Simulation summary

Task: estimate the DD-r2SCAN result for the (Hf_In–V_O) defect complex in monoclinic IGZO (InGaZnO₄) (P2/m, No. 10) (with its cations ordered, on the In site with 6 O neighbours at a mean 2.19 Å and the O site with 1 Ga + 3 In neighbours at a mean 2.15 Å, net spin 1 μB at charge +2 and 0 μB at charge +1, in a metastable form at charge +1) (remark: one charge is never the lowest (negative U); the pair isn't bound at some charges; such barriers missed their lab check, and real ones can be far lower).
Answer: classical barrier to electron trapping by the defect in charge state +2, from configuration-coordinate curves 0.00 eV, electron capture barrier from Marcus theory (initial charge state +2) 0.01 eV, ΔEb for hole capture, q = +1 (classical, from potential energy curves along the configuration coordinate) 1.01 eV and Eb (Marcus), hole capture, q = +1 1.21 eV

Task: estimate the HSE06 result for Ir_Hf in baddeleyite-type hafnium oxide (net spin 1 μB at charge 0 and 0 μB at charge -1) (remark: the host also self-traps holes; from an extrapolated curve; such barriers missed their lab check, and real ones can be far lower).
Answer: ΔEb for hole capture, q = -1 (classical, from potential energy curves along the configuration coordinate) 1.00 eV

Q: What does r²SCAN give for interstitial vanadium in silicon (Si) (net spin 4 μB at charge +1 and 5 μB at charge 0) (remark: the spin is unsure; this level is far from its measurements; such barriers missed their lab check, and real ones can be far lower)?
A: The classical barrier to electron trapping by the defect in charge state +1, from configuration-coordinate curves is 0.55 eV and the electron capture barrier from Marcus theory (initial charge state +1) is 0.39 eV.

Q: What does r²SCAN give for As on N's site next to interstitial H in wurtzite GaN (P63mc) (net spin 1 μB at charge 0 and 0 μB at charge -1, in a metastable form at charge 0) (remark: one charge is never the lowest (negative U); such barriers missed their lab check, and real ones can be far lower)?
A: The classical barrier to electron trapping by the defect in charge state 0, from configuration-coordinate curves is 0.07 eV, the electron capture barrier from Marcus theory (initial charge state 0) is 0.19 eV, the ΔEb for hole capture, q = -1 (classical, from potential energy curves along the configuration coordinate) is 0.72 eV and the Eb (Marcus), hole capture, q = -1 is 0.24 eV.

Task: estimate the HSE06 result for Zn_Al in aluminum nitride (AlN) (net spin 1 μB at charge 0 and 0 μB at charge -1) (remark: from an extrapolated curve; such barriers missed their lab check, and real ones can be far lower).
Answer: ΔEb for hole capture, q = -1 (classical, from potential energy curves along the configuration coordinate) 0.06 eV

Q: What does r²SCAN give for Ge_Zr in monoclinic zirconia (P2₁/c, No. 14) (net spin 1 μB at charge +1 and 0 μB at charge 0) (remark: the host also self-traps holes; from an extrapolated curve; such barriers missed their lab check, and real ones can be far lower)?
A: The ΔEb for hole capture, q = 0 (classical, from potential energy curves along the configuration coordinate) is 0.15 eV and the Eb (Marcus), hole capture, q = 0 is 0.17 eV.

Task: estimate the r²SCAN result for Pd_Al in corundum (alumina) (net spin 1 μB at charge 0 and 2 μB at charge -1) (remark: the carrier changes its orbital on the way; from an extrapolated curve; such barriers missed their lab check, and real ones can be far lower).
Answer: ΔEb for hole capture, q = -1 (classical, from potential energy curves along the configuration coordinate) 0.60 eV

Q: What does HISS give for V_Si in beta-silicon nitride (net spin 0 μB at charge -2 and 1 μB at charge -3) (remark: a lower electronic state was found; one vibration describes it poorly; such barriers missed their lab check, and real ones can be far lower)?
A: The classical barrier to electron trapping by the defect in charge state -2, from configuration-coordinate curves is 0.02 eV and the electron capture barrier from Marcus theory (initial charge state -2) is 0.00 eV.

Q: What does DD-r2SCAN give for Cuᵢ in alpha-quartz silica (net spin 1 μB at charge 0 and 0 μB at charge -1, in a metastable form at charge -1) (remark: one charge is never the lowest (negative U); from an extrapolated curve; such barriers missed their lab check, and real ones can be far lower)?
A: The classical barrier to electron trapping by the defect in charge state 0, from configuration-coordinate curves is 0.22 eV.

Q: What does HSE06 give for Ti on Si's site in 4H-SiC (P63mc) (on the quasi-cubic site of Si, net spin 0 μB at charge 0 and 1 μB at charge -1) (remark: such barriers missed their lab check, and real ones can be far lower)?
A: The classical barrier to electron trapping by the defect in charge state 0, from configuration-coordinate curves is 0.04 eV and the electron capture barrier from Marcus theory (initial charge state 0) is 0.04 eV.

Q: What does HSE06 give for Fe on Si's site in zinc-blende SiGe (F-43m) (an ordered alloy, net spin 4 μB at charge 0 and 5 μB at charge -1) (remark: the spin is unsure; from an extrapolated curve; such barriers missed their lab check, and real ones can be far lower)?
A: The classical barrier to electron trapping by the defect in charge state 0, from configuration-coordinate curves is 1.94 eV and the ΔEb for hole capture, q = -1 (classical, from potential energy curves along the configuration coordinate) is 0.24 eV.

Task: estimate the HISS result for Be_In in cubic indium oxide (on the In site with 6 O neighbours at a mean 2.19 Å, net spin 1 μB at charge 0 and 0 μB at charge -1) (remark: the same atoms are lower as another defect; such barriers missed their lab check, and real ones can be far lower).
Answer: classical barrier to electron trapping by the defect in charge state 0, from configuration-coordinate curves 0.06 eV and electron capture barrier from Marcus theory (initial charge state 0) 0.08 eV